crystal & symmetry & method & remark & magnetic moment [μ_B/atom] \\
\hline
ZnRu2O6 & P321 & r2SCAN & - & 0.00 \\
orthorhombic AgCsCO$_3$ & Ibca, No. 73 & r²SCAN+rVV10 & - & 0.00 \\
tetragonal Bi$_{16}$GaAu$_{12}$La$_{11}$ & P$\bar{4}$, No. 81 & PBEsol & - & 0.00 \\
trigonal AlBaIO$_6$ & P312, No. 149 & HSE06 & - & 0.00 \\
monoclinic ZnCa$_5$O$_6$ & C2/m, No. 12 & HSE06 & - & 0.00 \\
SmIr2Si2 & I4/mmm & r2SCAN & 4f moments left out & 0.00 \\
AgZn2GaS4 & I-42m & HSE06+D3 & - & 0.00 \\
monoclinic FeCu$_{16}$La$_7$O$_{32}$ & C2, No. 5 & r²SCANh & the magnetic order is undecided & 0.05 \\
rhombohedral WGd$_6$O$_{12}$ & R$\bar{3}$, No. 148 & r2SCAN & - & 0.00 \\
rhombohedral BiSm$_3$O$_6$ & R$\bar{3}$, No. 148 & r2SCAN & 4f moments left out & 0.00 \\
rhombohedral indium gallium zinc oxide & R3m, No. 160 & r²SCAN+rVV10 & - & 0.00 \\
trigonal Zr$_2$HfSe$_6$ & P$\bar{3}$m1, No. 164 & r²SCAN+rVV10 & - & 0.00 \\
monoclinic BiTbCl$_6$ & C2, No. 5 & r²SCAN+rVV10 & 4f moments left out & 0.00 \\
monoclinic Bi$_5$Sc$_6$Te & C2/m, No. 12 & PBEsol & - & 0.00 \\
Cs6MgTe4 & P63mc & r²SCAN+rVV10 & - & 0.00 \\
cubic Sc$_2$CdTe$_4$ & Fd$\bar{3}$m, No. 227 & r²SCAN+rVV10 & - & 0.00 \\